Computed values

pristine Mo(110), surface Mo atom (bonded to 10 Mo, and to 2 C of the adsorbate; 0.1 Å above the adsorbate-free surface's top heavy atom; one of 2 alike) beside intact adsorbed HfCp2Me2, at a coverage of 0.89/nm² by r2SCAN+rVV10 (remark: partly dissociated, with a bond stretched by over 18%; at best metastable, as a reacted form is lower) → shortest bond length Mo-Mo 2.69 Å, longest bond length Mo-Mo 3.17 Å, shortest bond length Mo-C (to the adsorbate) 2.41 Å, longest bond length Mo-C (to the adsorbate) 2.46 Å